formula	system	theory	magnetic moment within the Mo's atomic spheres (at 135.08 fs) [μB]	magnetic moment within the Mo's atomic spheres (at 177.55 fs) [μB]	magnetic moment within the Mo's atomic spheres (at 237 fs) [μB]
initially bare Mo(100), then modified (added S: 7.6 per nm²)	recoil ejection of Mo from the surface, kick along the outward normal to the Mo atom, which has 9 Mo-Mo and 4 Mo-S bonds to the surface and lies 1.25 Å below the highest atom, 0.79 nm² cell at 0 K, one trajectory after a recoil of 8.432 eV	r²SCAN molecular dynamics	4.33	4.46	4.56